First-principles data

Compound & Case & Theory & Remark & Initial-state O 1s binding-energy shift caused by the defect (one atom 3.2 Å from the defect's centre, the higher in value of 2 sorts there) [eV] & Initial-state In 3d binding-energy shift caused by the defect (one atom 3.3 Å from the defect's centre) [eV] & Initial-state O 1s binding-energy shift caused by the defect (mean over 2 atoms 3.3 Å from the defect's centre) [eV] & Initial-state O 1s binding-energy shift caused by the defect (one atom 3.4 Å from the defect's centre) [eV] \\
\hline
a-Al$_2$O$_3$/a-In$_3$GaZn$_2$O$_8$ stack & O vacancy (charge +2; 0.4 Å into the amorphous Al2O3 from the interface; nearest its centre are O at 1.8 Å, Zn at 1.9 Å and Al at 2.4 Å) in a stack & PBEsol on HSE06 geometries & atoms' shifts narrowly missed their lab check; one small model of the interface; includes a wider rearrangement of the stack & 0.56 & 0.23 & 0.10 & 0.15 \\